Simulation summary

compound & space group & functional & result \\
\hline
tetragonal SnInCuSe4 & I-4 & r²SCAN+rVV10 & G 19 GPa; Young's modulus 49 GPa \\
orthorhombic Mn5B6 & Cmmm & r2SCAN meta-GGA & lowest optical phonon frequency at Γ 154 cm⁻¹; highest zone-centre vibrational wavenumber excluding the longitudinal-optical (LO) shift 884 cm⁻¹ \\
pseudobrookite-type TiSc2O5 & - & G0W0@r²SCAN & theoretical minimum direct gap minus fundamental gap from G0W0, excluding exciton binding 0.08 eV \\
orthorhombic MgLi4N2 & Immm & r2SCAN meta-GGA & volume 13.8 Å3/atom \\